{"formula": "P4/mmm MnPt(001) on F-43m GaAs(100)", "xc": "r²SCAN+rVV10", "minimum interfacial distance [Å]": 2.52}